Within r2SCAN, V₇₂MnGe₂₃N₂₄ (Fmm2) (remark: the magnetic order is undecided) is found to have a magnetic moment of 0.0 μB per atom.
Ba₂RhGa (R3m) was studied in r2SCAN+rVV10, where its bulk modulus equals 20 GPa.
AgZn₂InS₄ (I4̄2m) was studied in r2SCAN+rVV10, where its formation energy equals -0.7 eV per atom.
NbTe₅ (P2₁/m) was studied in r2SCAN+D4, where its density equals 6.19 g/cm³ and its states at Fermi level equals 0.248 per eV per atom.
Cu replacing Mg in Mg₃Se₂S (Cc) was studied in the study of a defect in DD-RSH-CAM (with r2SCAN+rVV10's lattice and size correction), where its defect's donor level by DD-RSH-CAM, below the conduction-band bottom equals 4.18 eV, its defect's acceptor level by DD-RSH-CAM, above the valence-band top equals 3.02 eV and its defect's deepest level by DD-RSH-CAM, from the nearer band edge equals 1.78 eV.
In the lab, PdTe (P63/mmc) shows a formation enthalpy of -37.7 kJ/mol, or -0.195 eV/atom (kotulskite, 298.15 K). kotulskite (PdTe) (P63/mmc) was studied in r2SCAN+rVV10, where its formation energy equals -0.4 eV per atom.
The (101̄) surface of CuNbTe₂ (P2₁/m) was studied in RPBE, where its adsorption energy of O by RPBE equals 0.017 eV, its adsorption energy of OOH by RPBE equals 3.31 eV and its adsorption energy of O less that of OOH by RPBE equals -3.29 eV.
Within r2SCAN+rVV10, ZnAl₂GeN₄ (I4̄2m) is found to have a density of 4.77 g/cm³, an energy above competing phases of 9 meV/atom and a cohesive energy of 5.08 eV/atom.
Nd₅Ge₃C (P3̄1m) was studied in r2SCAN, where its formation energy equals -0.7 eV per atom.
Within HSE06, Na₄SiO₄ (tetrasodium orthosilicate) (P1̄) is found to have a theoretical least direct gap of 5.18 eV.
P in an interstitial position in Ti₇SiN₈ (Fm3̄m) was studied in r2SCAN (remark: with one N atom pushed out of its site, with the framework broken), where its binding energy of one added P atom equals -6.03 eV.
Within r2SCAN+rVV10, Sc₅Zn₂Sb (I4/mcm) (face: (1 0 0)) is found to have a surface energy of the lowest termination of (100) of 1.48 J/m² and a work function of the lowest termination of (100) of 3.29 eV.